Computed values

formula, space group, functional, result
Zr2NiCu, Pm, r²SCAN, electronic density of states at the Fermi level N(EF) 0.82 per eV per atom
Na2CdNiF6, P21/c, r2SCAN+U, n-type DOS effective mass 0.54 m₀; electron effective density of states (Nc) at 300 K 1e+19 cm^-3; gap to the next-higher conduction band in the same spin channel 0.85 eV; effective mass (holes) 2.0 m₀; hole DOS mass mdh 3.5 m₀; effective valence band density of states (300 K) 1.6e+20 cm^-3
Tl3Cu2SnBr9, P-3m1, r2SCAN+rVV10, electronic density of states at the Fermi level N(EF) 0.22 per eV per atom
TlPbYBr6, P-31c, r2SCAN shifted to the HSE06 gap + spin-orbit coupling, "energy at which direct absorption first reaches 1 per micrometre 3.56 eV; calculated absorption onset energy minus bandgap 0.02 eV; energy at which direct absorption first reaches 10 per micrometre 3.89 eV; linear absorption coefficient (direct transitions, 589 nm) 0.00 per μm; ideal solar cell efficiency for a 0.5 μm thick absorber with direct absorption only 1.0 %"
ZrMn4Pt15, P4/mmm, r²SCAN, Drude plasma frequency 4.05 eV; root-mean-square Fermi velocity 3.68 ×10⁵ m/s; product of resistivity and mean free path 12.7 ×10⁻¹⁶ Ω m²; smallest principal plasma frequency 3.40 eV; Drude plasma energy (maximum over directions) 4.33 eV; ρλ along the most favorable axis 11.3 ×10⁻¹⁶ Ω m²
Al2VS4, C2/m, r²SCAN, average spin moment per V atom including induced moments 2.86 μ_B
Ti2Ta5, I4/mmm, r²SCAN, bulk modulus 162 GPa
Sc3ZnGa3, C2/m, r²SCAN, ρλ product along the least favorable axis 34.0 ×10⁻¹⁶ Ω m²; charge-current spin polarization Pj 22 %
PuZn2P2, P-3m1, r²SCAN, EFG Vzz (Zn) 0.09 ×10²¹ V/m²; η of the EFG at Zn 0.00; size of the Zn NMR quadrupolar coupling CQ 0.267 MHz; maximum zinc nuclear quadrupole resonance (NQR) frequency 0.080 MHz; EFG Vzz (P) -0.90 ×10²¹ V/m²; η of the EFG at P 0.00
Ba6TeSe3Cl2, C2/m, r2SCAN+rVV10, calculated band-gap energy (incl. SOC) 0.00 eV
Rb2MnTeO6, P-31c, r2SCAN+U, mh* (ab plane) 7.7 m₀; hole effective mass along c 38 m₀
Nb6Rh5Ir, Immm, r²SCAN, spectral reflectance R(λ) at 450 nm 62 %; spectral reflectance R(λ) at 550 nm 63 %; spectral reflectance R(λ) at 633 nm 59 %; spectral reflectance R(λ) at 650 nm 59 %